1. chalcopyrite CuGaS2 (space group I-42d), (110) surface, 3.8 Å film: GLLB-SC calculated lowest direct band-gap energy E$_{dir}$ 3.836 eV; vs experimental value: bulk CuGaS2 (chalcopyrite, I-42d): band gap = 2.4 eV (direct)